Computed values

Task: estimate the r2SCAN+rVV10 result for ZrS₂O₈ (space group No. 12) (at the lattice parameters of PtS₂O₈).
Answer: calculated band gap 4.08 eV

Experimentally, unstrained BN (zincblende, F-43m) has a band gap of 6.4 eV (300 K, indirect).
Task: estimate the GW (G0W0@PBE) result for zinc-blende boron nitride (under biaxial strain of -2% in the (111) plane).
Answer: calculated band gap 6.11 eV